DFT results

rhombohedral Bi₂ZnNa₄ in R3̄m was studied in PET-MAD-S 1.6+D3(BJ) (machine-learned potential) (remark: without LO-TO splitting), where its maximum zone-center phonon frequency (no LO-TO splitting) equals 268 cm-1. Within PBEsol, monoclinic Au₂Pd₆V in C2/m is found to have a DOS within ~0.2 eV of E_F of 0.989 states/eV per atom, a spin polarization near E_F of 28.85 % and a maximum local spin moment of 0.708 Bohr magnetons. Within BLYP, monoclinic ordered PbS₀.₄Se₀.₄Te₀.₂ in C2/m (remark: doubtful) is found to have an average electron effective mass of 0.14 mₑ. double perovskite TaLa₂LiO₆ was studied in PBEsol, where its bulk elastic modulus equals 103 GPa. Within SG4, CuIn3Sb2Se2 in P-4m2 (on the lattice of CuIn3Sb2Te2) is found to have a calculated band gap E_g of 0.0 eV. Within HISS, orthorhombic Ni₃Sb₂ in Ibam (+2% biaxial strain in the (001) plane) is found to have an average volume per atom of 16 Å³/atom. Within HSE06, MoCu3Se4 in P-43m (remark: doubtful: the cells may be in different spin or electronic states, so their differences needn't come from the stated change) is found to have an elastic stiffness coefficient c11 of -135.7 GPa and an elastic stiffness coefficient c12 of 111.5 GPa. D022 Pt₃V (-1.2% biaxial strain in the (001) plane) was studied in SevenNet-0 (machine-learned potential), where its elastic strain energy equals 3.011 meV atom⁻¹ and its average in-plane stress (σ_xx + σ_yy)/2 (tensile > 0) equals -2.726 GPa. infinite-layer CuCaO₂ (+5.4% shear strain between [001] and [100]) was studied in HSE06, where its DOS within ~0.2 eV of E_F equals 0.139 states/eV per atom, its elastic strain energy equals 3.848 meV atom⁻¹ and its shearing stress (τ) equals 1.962 GPa. Within PET-OMat-S (machine-learned potential), cubic MgMnNb₆ in Pm3̄ (on the lattice of Nb6MnAl) is found to have a bulk elastic modulus of 169 GPa. Within PBEsol, orthorhombic SnZnP₁₄ in Pnma (+3% uniaxial strain along [010]) (remark: without LO-TO splitting) is found to have a maximum zone-center phonon frequency (no LO-TO splitting) of 456 cm-1. In the lab, ZrO2 (tetragonal, P42/nmc) shows a smallest direct gap of 5.87 eV (film, nanostructure, 5 nm layers in Al2O3 nanolaminate, Al2O3 absorption subtracted, optical transmission and reflection). Within HSEsol, tetragonal ZrO₂ in P4₂/nmc (+2.25% shear strain between [001] and [110]) is found to have a calculated lowest direct band-gap energy E_dir of 5.758 eV.